DFT results

C2/m CuAl(11-2) on Immm K2PtS2(011)
functional: r²SCAN+rVV10 with HSE06 band edges
remark: this method failed a lab check: a barrier's change between two metals on one substrate
electron barrier: 0.70 eV
hole barrier: 1.70 eV

Cmc21 HfGeTe4(010) contacted by Fm-3m Pd(110)
functional: r²SCAN+rVV10 with HSE06 band edges
remark: this method failed a lab check: a barrier's change between two metals on one substrate
electron barrier: 0.33 eV
hole barrier: 0.32 eV

amorphous Hf0.7Al0.3O1.13N0.48 on monolayer MoTe2
functional: r²SCAN with hybrid band edges
remark: a learned potential made the glass; this method failed its lab check
electron barrier: 1.468 eV
hole barrier: 1.733 eV

Si(110) contacted by NiSb2
functional: r²SCAN with HSE06 band edges
remark: this method failed its lab check
electron barrier: 0.82 eV
hole barrier: 0.30 eV

P21/m Zn3Mo2O9(10-2) contacted by Pm-3m LaPb3(100)
functional: r²SCAN+rVV10 with HSE06 band edges
remark: this method failed a lab check: a barrier's change between two metals on one substrate
electron barrier: 0.76 eV
hole barrier: 3.65 eV

NiAl(110)/single-layer WSSe (Se side down) contact
functional: r²SCAN+rVV10 with HSE06 band edges
remark: this method failed a lab check: a barrier's change between two contacts, against spectra
electron barrier: 1.398 eV
hole barrier: 0.532 eV

a-Al0.9Ta0.1O1.6/InGaSb2 heterojunction
functional: r²SCAN with hybrid band edges
remark: a learned potential made the glass; this method failed its lab check
electron barrier: 3.207 eV
hole barrier: 3.828 eV

P-6m2 InSe(0001) contacted by P4/nmm HfSiS(001)
functional: r²SCAN+rVV10 with HSE06 band edges
remark: this method failed a lab check: a barrier's change between two metals on one substrate
electron barrier: 0.10 eV
hole barrier: 1.01 eV